* SnHfMg₂ (P4/mmm, tetragonal): r2SCAN meta-GGA volume 20.9 Å³ per atom
* CePb₂NaS₄ (P2/m, monoclinic): r²SCAN+rVV10 volume 25.3 Å³ per atom